1. aqueous species RuF₅(H₂O)⁻, octahedral, triplet: ωB97M-V/SMD//B3LYP-D4 with no outer waters minimum Ru–F Wiberg bond order 0.47, Ru–F Wiberg bond index (highest value) 0.59, Wiberg bond index for Ru–O(aqua) 0.33
2. aqueous [RuOF4(HF)], distorted octahedral, triplet: ωB97M-V/SMD//B3LYP-D4 with no outer waters minimum Ru–F Wiberg bond order 0.57, Ru–F Wiberg bond index (highest value) 0.65, Wiberg bond order from Ru to HF 0.09, Ru–oxo Wiberg bond index 1.87